Computed values

NaNbO3 (sodium niobate) (Amm2) was studied in PBEsol (remark: doubtful), where its hole effective mass (harmonic mean over directions) equals 1.601 m₀.

Li2Al3Ag3 (Pmmn) (2 + 2 superlattice) was studied in LDA, where its mean density of states in a window of roughly ±0.4 eV centred on E_F equals 0.285 states/eV per atom.

A 2D slab of HfSTe (two monolayers in the same orientation, tellurium above sulfur) was studied in LDA (VWN), where its mean density of states in a window of roughly ±0.2 eV centred on E_F equals 0.241 states/eV per atom.

Within SevenNet-0 (machine-learned potential), CrFe (P4/nmm) ((2+2) SL) (remark: not the ground state) is found to have a B_0 of 242 GPa.

Within PBE, L12 Ni3Fe (Pm-3m) is found to have a lattice parameter a of 3.541 Å, a mass per unit volume of 8.671 g/cm^3, an avg. NN distance r_NN of 2.504 Å and an average distance from Fe to its 12 nearest neighbors of 2.504 Å. Experimentally, Ni3Fe (Pm-3m) has a = 3.54 Å (L1_2).

Within AM05, CsSnClIBr (Pmmm) ((1+1) SL) is found to have a computed energy gap of 1.51 eV.

TaNb2N3 (Cm) was studied in WC (remark: doubtful: it includes the strain energy of another functional's geometry), where its ΔH_f equals -1.33 eV per atom.

A 2D slab of Zn2AsBr (two monolayers in the same orientation, bromine above zinc) was studied in PBE+D3 (remark: doubtful), where its WF equals 3.94 eV.

Sc2CdHgIn2C4 (P-4m2) ((2+2) SL) was studied in PBE, where its ΔH_f equals 0.81 eV per atom.

CoPtNi2Cu2 (P3m1) ((1+1) SL) was studied in r2SCAN+rVV10 (remark: doubtful: it includes the strain energy of another functional's geometry), where its ΔH_f equals 0.06 eV per atom.

NbPbSi2C2Sn2 (Pm) ((1+1) SL) was studied in PBEsol+SOC, where its mean density of states in a window of roughly ±0.4 eV centred on E_F equals 0.326 states/eV per atom.

Within r2SCAN, Ti4AlInN2 (P-3m1) ((2+2) SL) is found to have a computed energy gap of 0.00 eV.

Within r2SCAN+rVV10, a 2D slab of FeBr2 (iron(II) bromide) is found to have a mean density of states in a window of roughly ±0.2 eV centred on E_F of 0.841 states/eV per atom, a spin polarisation near the Fermi level of -100 % and a largest local magnetic moment (spin contribution) of 3.580 μ_B.

Within PBE, Re6GaIr (P4/mmm) ((1+1) SL) (remark: doubtful: it includes the strain energy of another functional's geometry) is found to have a ΔH_f of 0.12 eV per atom.

Within optB88-vdW, a sheet of PbBr2 (two layers, parallel, Br over Pb) is found to have an E_vac − E_CBM of 4.41 eV.

Mn2Fe2CoNi (P4mm) ((1+1) SL) was studied in MEAM (force field), where its Voigt–Reuss–Hill shear modulus equals 38.96 GPa, its aggregate Young's modulus Y (VRH) equals 108.5 GPa, its Poisson's ratio ν_H in the Hill approximation equals 0.393, its longitudinal acoustic velocity (polycrystalline average) equals 5.240 km/s, its v_t (polycrystal) equals 2.203 km/s and its θ_D^el equals 326.8 K.

Within SevenNet-0 (machine-learned potential), Y2TaNbO8 (P-4m2) ((2+2) SL) is found to have a volume of 15.2 A^3/atom.

A 2D slab of InGaS2 (two monolayers in the same orientation, sulfur above gallium) was studied in r2SCAN+D4 (remark: doubtful), where its E_vac − E_CBM equals 4.09 eV.

Within rSCAN, a 2D slab of GeSb2Se4 (two monolayers stacked with a 180° twist, selenium above germanium) (remark: doubtful) is found to have a WF of 5.84 eV.

MnFeNi2 (I4/mmm) was studied in PBEsol (remark: doubtful: it includes the strain energy of another functional's geometry), where its ΔH_f equals 0.04 eV per atom.

Within LDA, a 2D slab of WSTe (bilayer, 180° twist, S above a hollow site) (remark: doubtful) is found to have an E_vac − E_CBM of 3.28 eV.

Sc2NbVSi4 (Pm) ((1+1) SL) was studied in PBE, where its ΔH_f equals -0.66 eV per atom.

Within PBEsol, ZrWN2 (P-6m2) (2 + 2 superlattice) is found to have a mass per unit volume of 11.50 g/cm^3, an avg. NN distance r_NN of 2.207 Å, a lattice parameter a of 2.943 Å, a unit-cell parameter c of 11.66 Å, an average distance from W to its 6 nearest neighbors of 2.189 Å and an average distance from Zr to its 6 nearest neighbors of 2.291 Å.

Within LDA+U, LaGdGe2Sn2 (I-4m2) (1 + 1 superlattice) is found to have a largest local magnetic moment (spin contribution) of 6.966 μ_B.

Within PBE+D3(BJ), a sheet of NbSeTe (two layers, parallel, Se over a hollow) is found to have a mean density of states in a window of roughly ±0.2 eV centred on E_F of 0.969 states/eV per atom and a binding energy per unit area between the two layers of 0.613 J/m2.

Within HSEsol, a 2D slab of Bi2Te3 (bismuth telluride) (bilayer, 0° twist, Te atop Te) is found to have an E_vac − E_CBM of 4.36 eV.

GaAlAs2 (Cm) was studied in PET-MAD-S 1.6 (machine-learned potential), where its volume equals 22.9 A^3/atom.

Within PBEsol, LaCeCu2Sn2 (P-6m2) ((2+2) SL) (remark: doubtful: the average over energy may be far from the value at the Fermi level itself, and can even change the other way) is found to have a mean density of states in a window of roughly ±0.4 eV centred on E_F of 1.310 states/eV per atom and a spin polarisation near the Fermi level of 45.10 %.

Within PBE, a 2D slab of PtSSe (remark: doubtful) is found to have an ionization potential of 6.34 eV.

Within TPSS, InAlAsP (Pmm2) (remark: doubtful: it includes the strain energy of another functional's geometry) is found to have a ΔH_f of -0.36 eV per atom.

GdLaO3 (P3m1) was studied in SevenNet-l3i5 (machine-learned potential), where its volume equals 15.6 A^3/atom.

Within PBE+D3(BJ), a sheet of Sb2SeTe2 is found to have a ΔH_f of -0.07 eV per atom.